Computed values

ZrNiGe [Pnma]
functional: r2SCAN
heat of formation: -0.83 eV per atom

A15 Nb$_{3}$Te
functional: r2SCAN
heat of formation: -0.23 eV per atom

monoclinic Sr$_{2}$SiO$_{4}$
functional: SevenNet-0+D3(BJ) (machine-learned potential)
heat of formation: -3.18 eV per atom
expt.: formation enthalpy = -2329 kJ/mol (monoclinic)

YHf2Zr3N6 [C2/m]
functional: PBEsol
heat of formation: -1.90 eV per atom

rhombohedral Pt$_{3}$CoSe$_{8}$ [#166]
functional: rVV10
heat of formation: -0.29 eV per atom

BaSrIn2Al2Te8 [P422]
functional: HSE06
heat of formation: -0.98 eV per atom

tetragonal YLaCa$_{2}$ [#99]
functional: vdW-DF-cx
remark: doubtful: it includes the strain energy of another functional's geometry
heat of formation: 0.06 eV per atom

tetragonal Ga$_{2}$SbBi [#122]
functional: r2SCAN
heat of formation: -0.12 eV per atom

Sr2PbO4-type SnCd$_{2}$O$_{4}$
functional: r2SCAN
heat of formation: -1.55 eV per atom

Mg3Au2In [P4/mmm]
functional: PBEsol
heat of formation: -0.44 eV per atom

tetragonal HgCd$_{2}$SnS$_{4}$ [#82]
functional: PET-OMAD-S (machine-learned potential)
heat of formation: -0.38 eV per atom

Ti2V2Ir [I4/mmm]
functional: mBEEF
remark: doubtful: it includes the strain energy of another functional's geometry
heat of formation: -0.47 eV per atom

tetragonal ZnHgSTe [#115]
functional: WC
remark: doubtful: it includes the strain energy of another functional's geometry
heat of formation: -0.34 eV per atom

monoclinic Ag$_{4}$CuNiIr [#8]
functional: vdW-DF-C09
remark: doubtful: it includes the strain energy of another functional's geometry
heat of formation: 0.30 eV per atom

tetragonal Zn$_{2}$ZrY [#123]
functional: r2SCAN
heat of formation: -0.33 eV per atom

trigonal Cu$_{2}$TiF$_{8}$ [#164]
functional: SevenNet-0 (machine-learned potential)
heat of formation: -2.22 eV per atom

trigonal Ru$_{2}$MgCaO$_{6}$ [#149]
functional: r2SCAN
remark: not the ground state; doubtful
heat of formation: -1.86 eV per atom

tetragonal Ga$_{3}$Pd$_{4}$Ca$_{2}$Si [#115]
functional: SCAN
remark: doubtful: it includes the strain energy of another functional's geometry
heat of formation: -0.80 eV per atom

orthorhombic SnPb$_{2}$SSe$_{2}$ [#44]
functional: MS-PBEl
remark: doubtful: it includes the strain energy of another functional's geometry
heat of formation: -0.42 eV per atom

tetragonal TiZr$_{4}$C$_{5}$ [#139]
functional: PET-OMat-S (machine-learned potential)
heat of formation: -0.86 eV per atom

tetragonal Hf$_{2}$SiGeO$_{8}$ [#119]
functional: SevenNet-l3i5 (machine-learned potential)
heat of formation: -2.89 eV per atom

tetragonal PdRh$_{4}$Ta$_{5}$ [#123]
functional: PET-OMat-S (machine-learned potential)
heat of formation: -0.43 eV per atom

monoclinic NbAuS$_{3}$ [#11], two-dimensional (2D) nanosheet, 1-layer
functional: SevenNet-l3i5 (machine-learned potential)
remark: doubtful: it includes the strain energy of another functional's geometry
heat of formation: -0.57 eV per atom

monoclinic IrP$_{2}$ [#14]
functional: r2SCAN
heat of formation: -0.83 eV per atom